Calculated properties

1. (Y, Mo) co-doped monoclinic HfO₂ (P21/c) with 12.5% Y and 6.25% Mo on the cation sites, no applied stress, one SQS realization with cell contents Hf₂₆Y₄Mo₂O₆₄: r2SCAN+rVV10 monoclinic angle β 99.1 deg, volume per cation 34.70 Å^3
2. a-In–Ga–Zn–O with cation ratio In:Ga:Zn = 2:1:3, O atom (of a hydroxyl; neighbours Ga at 1.95 Å (which has 5 O), In at 2.15 Å (6 O); H at 1.011 Å; 1.01 Å from the defect) at interstitial H (charge -1; as a hydroxyl; nearest metals Ga at 2.3 Å, In at 2.7 Å, Zn at 2.7 Å, In at 2.9 Å and In at 3.0 Å): r2SCAN meta-GGA (remark: not checked against measurements; a learned potential made the glass; the structure isn't a minimum in HSE06; it may ionize in a larger cell; metals trap two of the electrons, and in HSE06 such forms are almost never as stable as charge +1; without the cell's charged background, about 0.2 eV higher per unit of positive charge; with the core hole its sign may differ) initial-state O 1s binding energy relative to the average for oxygen in the defect-free film 0.56 eV, O 1s binding energy shift without final-state effects, relative to the same atom in the absence of the defect 0.94 eV